Calculations on a zircon-type ZrSiO₄(110)/body-centered cubic W(110) junction with r2SCAN+rVV10 (remark: an idealized interface; this method failed its lab check) yield an inverse interface capacitance 1/C_i (ions frozen) of -1.4 m²/F and an additional equivalent oxide thickness (EOT) with clamped ions of -0.5 angstrom.
With r2SCAN+rVV10, we obtain for a rhombohedral YOF(01-12)/face-centered cubic Au(111) junction (remark: an idealized interface; this method failed its lab check) an inverse interface capacitance 1/C_i (ions frozen) of 1.6 m²/F and an additional equivalent oxide thickness (EOT) with clamped ions of 0.5 angstrom.
With r2SCAN+rVV10, we obtain for P42/nmc ZrO2(101) on Pm-3m NiAl(111) (remark: an idealized interface; this method failed its lab check) an inverse interface capacitance 1/C_i (ions frozen) of -0.4 m²/F and an additional equivalent oxide thickness (EOT) with clamped ions of -0.1 angstrom.
With r2SCAN+rVV10, we obtain for an orthorhombic Si₂CN₄(100)/body-centered cubic Nb(100) junction (remark: an idealized interface; this method failed its lab check) an inverse interface capacitance 1/C_i (ions frozen) of -3.1 m²/F and an additional equivalent oxide thickness (EOT) with clamped ions of -1.1 angstrom.
Calculations on a triclinic HfZrO₄(101)/face-centered cubic Pt(100) junction with r2SCAN+rVV10 (remark: an idealized interface; this method failed its lab check) yield an inverse interface capacitance 1/C_i (ions frozen) of 0.8 m²/F and an additional equivalent oxide thickness (EOT) with clamped ions of 0.3 angstrom.
Calculations on P-3m1 Ca(OH)2(0001) on P42/mnm IrO2(100) with r2SCAN+rVV10 (remark: an idealized interface; this method failed its lab check) yield an inverse interface capacitance 1/C_i (ions frozen) of -2.1 m²/F and an additional equivalent oxide thickness (EOT) with clamped ions of -0.7 angstrom.
Calculations on P42/mnm MgF2(100) on monolayer MoS2 with r2SCAN+rVV10 (remark: an idealized interface; this method failed its lab check) yield an inverse interface capacitance 1/C_i (ions frozen) of 16.2 m²/F and an additional equivalent oxide thickness (EOT) with clamped ions of 5.6 angstrom.
With r2SCAN+rVV10, we obtain for Pm-3m BaZrO3(100) on P42/mnm RuO2(100) (remark: an idealized interface; this method failed its lab check) an inverse interface capacitance 1/C_i (ions frozen) of 1.3 m²/F and an additional equivalent oxide thickness (EOT) with clamped ions of 0.4 angstrom.
Calculations on a cubic LaAlO₃(110)/body-centered cubic Ta(110) junction with r2SCAN+rVV10 (remark: an idealized interface; this method failed its lab check) yield an inverse interface capacitance 1/C_i (ions frozen) of -2.3 m²/F and an additional equivalent oxide thickness (EOT) with clamped ions of -0.8 angstrom.
With r2SCAN+rVV10, we obtain for a cubic LaAlO₃(110)/cubic ZrN(100) junction (remark: carriers leaked into the film; an idealized interface; this method failed its lab check) an inverse interface capacitance 1/C_i (ions frozen) of 1.4 m²/F and an additional equivalent oxide thickness (EOT) with clamped ions of 0.5 angstrom.
With r2SCAN+rVV10, we obtain for a tetragonal BiOCl(001)/monolayer MoS₂ junction (remark: an idealized interface; this method failed its lab check) an inverse interface capacitance 1/C_i (ions frozen) of 9.7 m²/F and an additional equivalent oxide thickness (EOT) with clamped ions of 3.4 angstrom.
Calculations on R-3c LaAlO3(01-12) on Fm-3m Ni(100) with r2SCAN+rVV10 (remark: an idealized interface; this method failed its lab check) yield an inverse interface capacitance 1/C_i (ions frozen) of 2.3 m²/F and an additional equivalent oxide thickness (EOT) with clamped ions of 0.8 angstrom.
With r2SCAN+rVV10, we obtain for Fm-3m CaF2(110) on Fm-3m Rh(110) (remark: an idealized interface; this method failed its lab check) an inverse interface capacitance 1/C_i (ions frozen) of 1.1 m²/F and an additional equivalent oxide thickness (EOT) with clamped ions of 0.4 angstrom.
With r2SCAN+rVV10, we obtain for epitaxial SrZr0.75Ti0.25O3 on Ge(001), with 6 added O atoms (remark: an idealized interface; not checked against measurements) an inverse interface capacitance 1/C_i (ions frozen) of 5.5 m²/F and an additional equivalent oxide thickness (EOT) with clamped ions of 1.9 angstrom.
With r2SCAN+rVV10, we obtain for an orthorhombic AlGaN₂(010)/cubic TaC(100) junction (remark: carriers leaked into the film; an idealized interface; this method failed its lab check) an inverse interface capacitance 1/C_i (ions frozen) of -1.3 m²/F and an additional equivalent oxide thickness (EOT) with clamped ions of -0.5 angstrom.
Calculations on a ferroelectric orthorhombic HfO₂(100)/tetragonal MoO₂(001) junction with r2SCAN+rVV10 (remark: an idealized interface; this method failed its lab check) yield an inverse interface capacitance 1/C_i (ions frozen) of 4.0 m²/F and an additional equivalent oxide thickness (EOT) with clamped ions of 1.4 angstrom.
With r2SCAN+rVV10, we obtain for Fm-3m CaF2(110) on Pm-3m FeCo(110) (remark: an idealized interface; this method failed its lab check) an inverse interface capacitance 1/C_i (ions frozen) of 0.5 m²/F and an additional equivalent oxide thickness (EOT) with clamped ions of 0.2 angstrom.
Calculations on a trigonal La₂O₃(0001)/cubic Ir(110) junction with r2SCAN+rVV10 (remark: an idealized interface; this method failed its lab check) yield an inverse interface capacitance 1/C_i (ions frozen) of -0.7 m²/F and an additional equivalent oxide thickness (EOT) with clamped ions of -0.3 angstrom.
With r2SCAN+rVV10, we obtain for an orthorhombic AlGaN₂(010)/cubic TiN(100) junction (remark: an idealized interface; this method failed its lab check) an inverse interface capacitance 1/C_i (ions frozen) of -1.3 m²/F and an additional equivalent oxide thickness (EOT) with clamped ions of -0.5 angstrom.
With r2SCAN+rVV10, we obtain for a zinc-blende BN(110)/fcc Ni(110) junction (remark: an idealized interface; this method failed its lab check) an inverse interface capacitance 1/C_i (ions frozen) of -1.7 m²/F and an additional equivalent oxide thickness (EOT) with clamped ions of -0.6 angstrom.
Calculations on a zinc-blende BN(110)/monolayer ZrS₂ junction with r2SCAN+rVV10 (remark: an idealized interface; this method failed its lab check) yield an inverse interface capacitance 1/C_i (ions frozen) of 11.1 m²/F and an additional equivalent oxide thickness (EOT) with clamped ions of 3.8 angstrom.
Calculations on a tetragonal Zr₃GeO₈(103)/cubic Fe(110) junction with r2SCAN+rVV10 (remark: an idealized interface; this method failed its lab check) yield an inverse interface capacitance 1/C_i (ions frozen) of -0.7 m²/F and an additional equivalent oxide thickness (EOT) with clamped ions of -0.2 angstrom.
With r2SCAN+rVV10, we obtain for I-42d SiO2(001) on P42/mnm MoO2(001) (remark: an idealized interface; this method failed its lab check) an inverse interface capacitance 1/C_i (ions frozen) of -1.5 m²/F and an additional equivalent oxide thickness (EOT) with clamped ions of -0.5 angstrom.
Calculations on amorphous SiO2 on Ge(001), slab 2 of 3 with r2SCAN+rVV10 (remark: an idealized interface; not checked against measurements) yield an inverse interface capacitance 1/C_i (ions frozen) of 0.6 m²/F and an additional equivalent oxide thickness (EOT) with clamped ions of 0.2 angstrom.